{"formula": "GaNi5Fe2", "sg": "No. 69", "xc": "DFT (r2SCAN)", "shear modulus G [GPa]": 84, "Young modulus [GPa]": 220}
{"formula": "Sc4P3S", "sg": "No. 65", "xc": "DFT (r2SCAN)", "ΔHf [eV/atom]": -1.9}
{"formula": "Ti3Sn", "sg": "Pm-3m", "case": "(111) surface", "xc": "r2SCAN+rVV10", "electron work function [eV]": 4.3}
{"formula": "MoYN2", "sg": "No. 12", "xc": "DFT (r2SCAN)", "ΔHf [eV/atom]": -1.1}
{"formula": "RhMnGe", "sg": "No. 46", "xc": "DFT (r2SCAN)", "plasma frequency anisotropy ωp,mid/ωp,max along the principal axes": 0.71, "integrated solar absorptance A_sol of an optically flat surface [%]": 47, "T_vis (daylight, 10 nm thick film) [%]": 25, "−ε′/ε″ (633 nm)": 0.00, "reflectivity R(λ = 633 nm) [%]": 50, "reflectance difference between polarizations at 633 nm [points]": 2}
{"formula": "ScAsS", "sg": "No. 129", "xc": "DFT (r2SCAN)", "net spin moment [μ_B/atom]": 0.0}
{"formula": "La2Rh5Cu5", "sg": "Cmmm", "xc": "DFT (r2SCAN)", "ρ_calc [g cm⁻³]": 9.46, "cohesive energy (E_coh) [eV/atom]": 4.83, "total DOS at the Fermi energy [per eV per atom]": 1.069}
{"formula": "cubic antiperovskite manganese copper nitride", "case": "double counting: fixed, bands: r2scan, kelvin: 600", "xc": "r2SCAN+DMFT at 600 K with no U on the anions and a fixed double counting, paramagnetic, with an assumed rate for phonons", "electrical resistivity ρ of the paramagnetic phase at 600 K from DMFT [μΩ·cm]": 215, "paramagnetic-state thermoelectric power at 600 K from dynamical mean-field theory [μV/K]": -1}